## Mn1 Ru5 Si4 [P4/mmm]
HSE06 hybrid DFT results
remark: not the ground state; doubtful
spin polarization ratio near the Fermi energy: 26.94 %

## Cu1 Ni2 S4 V1 [P4̄2m]
r2SCAN meta-GGA results
spin polarization ratio near the Fermi energy: -95.62 %
maximum spin magnetic moment on a single atom: 0.732 μB